MACE-MPA-0 (machine-learned potential) run on tetragonal intermetallic TiTa3Mo4 (space group P4/mmm, no. 123), neutral missing Ta atom (v(Ta)) (site 1 of 3), 32-atom cell, from the pure elements finished: energy of formation = 4.48 eV